Within r2SCAN+U, a (110)-oriented Ge2 Mg1 Mn1 O6 surface [C2/c] (top layer O, then Mn) is found to have an outward displacement of the outermost O atoms relative to the slab centre of -0.02 Å.

Within DFT-r2SCAN, the (110) surface of Fe3Al8 [C2/c] (ending in Al over FeAl) is found to have an outward displacement of the outermost Al atoms relative to the slab centre of 0.14 Å.

The (001) surface of RbGd2CuS4 [Cmcm] (ending in half a plane of RbCuS over S) was studied in DFT-r2SCAN, where its outward displacement of the outermost Cu atoms relative to the slab centre equals -0.27 Å, its outward displacement of the outermost S atoms relative to the slab centre equals 0.05 Å and its outward displacement of the outermost Rb atoms relative to the slab centre equals -0.18 Å.

The (001) facet of PuOF (plutonium(III) oxyfluoride) [P4/nmm] (top layer F, then Pu) was studied in DFT-r2SCAN, where its outward displacement of the outermost F atoms relative to the slab centre equals -0.36 Å.